Simulation summary

| Formula | Symmetry | Functional | Result |
|---|---|---|---|
| LiCu₅Si₂ | P2₁/m | r2SCAN | magnetic moment 0.0 μB/atom |
| Li₂Fe₂MoO₅ | P1 | r2SCAN+U | magnetic moment 0.0 μB/atom |
| CrVF4 | C2/m | r2SCAN | density 3.92 g/cm³; cohesive energy 4.81 eV/atom |
| cesium tellurite | P31m | r2SCANh | formation energy -1.5 eV/atom |
| LaIrH6 | R-3m | PBE | volume 10 Å³/atom |
| MoCrP | Pnma | r2SCAN | density 7.64 g/cm³; energy above competing phases 52 meV/atom; cohesive energy 4.59 eV/atom; states at Fermi level 0.68 per eV per atom |
| Li3Fe5O8 | P1 | r2SCAN+U | density 3.89 g/cm³; energy above competing phases 41 meV/atom |
| Na₄Ca₃Pb₂O₉ | C2/m | r2SCAN | calculated least direct gap 1.48 eV |
| NaBa₂Ta₃O₁₀ | I4̄m2 | r2SCAN+rVV10 | shear modulus 50.3 GPa; Young's modulus 130 GPa |
| La₂FeO₂S₂ | Ibam | r2SCAN | magnetic moment 0.0 μB/atom |
| Y3RhTe4 | R3m | r2SCAN+rVV10 | shear modulus 16 GPa; Young's modulus 40 GPa |
| cesium tetrafluoroargentate(III) | C2/m | r2SCAN | volume 18 Å³/atom |
| WOCl3 | P42/mnm | r2SCAN | magnetic moment 0.0 μB/atom |
| chalcopyrite manganese silicon phosphide | - | r2SCAN | calculated least direct gap 1.46 eV |
| Ac₂ThN₂H₄ | I4̄m2 | r2SCANh | calculated band gap 2.0 eV |
| Mn₂GeP | Pmma | r2SCAN | formation energy -0.3 eV/atom |